Calculated properties

formula; symmetry; method; result; lab value
CdPd3; I4/mmm; DFT-r2SCAN; electronic density of states at the Fermi level N(EF) 0.54 per eV per atom; -
ZnPd3Ti; C2/c; DFT-r2SCAN; "imaginary part of the interband dielectric function at 3 eV 20; imaginary part of the interband dielectric function at 5 eV 6.7"; -
TeO2 (tellurium(IV) oxide); C2/c; r²SCAN+rVV10; bulk modulus K 37 GPa; TeO2 (tetragonal, P41212): bulk modulus 47.35 GPa (298 K, adiabatic, Hill average from single-crystal constants, ultrasonic pulse)
Sc3SiSe; P21/m; DFT-r2SCAN; "NN Sc–Se separation 2.68 Å; NN Sc–Si separation 2.76 Å"; -
Mg5Sc3; Im-3m; DFT-r2SCAN; "minimum Mg–Mg interatomic distance 3.11 Å; NN Sc–Mg separation 3.11 Å"; -
AlYbB4; Pbam; DFT-r2SCAN; "optical absorption per unit volume of a small spherical particle in water between 400 and 700 nm 19 μm²/μm³; optical absorption per unit volume of a small spherical particle in water between 700 and 1350 nm 5.7 μm²/μm³"; -
Fe3Co3Ga2; Pmmm; DFT-r2SCAN; "hyperbolic bandwidth 0.00 eV; mean interband ε″ (800–2500 nm) 38"; -
C20H15NO; P-1; r²SCAN+rVV10; "NN C–H separation 1.08 Å; NN C–O separation 1.24 Å; minimum C–C interatomic distance 1.36 Å; NN C–N separation 1.38 Å"; -
Ru5Ti3P4; Pm; DFT-r2SCAN; formation enthalpy -1.0 eV/atom; -
AgMgSe2; P4/mmm; DFT-r2SCAN; electronic density of states at the Fermi level N(EF) 0.29 per eV per atom; -
Ca8SrSb6; R-3; r²SCAN+rVV10; energy separation between the two highest valence bands 0.48 eV; -
Au2AlBi; R-3m; DFT-r2SCAN; bulk modulus K 93 GPa; -
TiLi2S3; C2/m; DFT-r2SCAN; electron effective mass m* 1.20 m_0; -
Ga4ZnRh5; P4/mmm; DFT-r2SCAN; "imaginary part of the interband dielectric function at 3 eV 13; imaginary part of the interband dielectric function at 5 eV 4.5"; -
C4H2Ag2O4; P2_1/c; r²SCAN+rVV10; electron effective mass m* 1.60 m_0; -
Ca3NiCl8; R-3m; r²SCAN+U+rVV10 shifted to the HSE06 gap; "refractive index extrapolated to infinite wavelength 1.72; ε∞ 2.95; RI at 589 nm 1.74; long-wavelength refractive-index anisotropy 0.043; double refraction for 589 nm light 0.047; Abbe number 41"; -